First-principles data

We ran DFT (r2SCAN) on Zn diffusion along the coincidence interface of Cu(111) with bcc Ta(110) (14:10 coincidence cell, rotation angle 10.2°, Ta strained by 3.1% and -2.7%) (remark: this method missed its lab check; an idealized interface) and found that its energy penalty for substitutional occupancy by Zn relative to its most stable state there is 0.00 eV and its energy of the Zn–vacancy pair on the Cu lattice sites above the Zn ground-state configuration there is 0.46 eV.